| Compound | Symmetry | Theory | Formation energy from the elements [eV/atom] |
|---|---|---|---|
| Ta5V2C7 | R-3m | r²SCAN | -0.7 |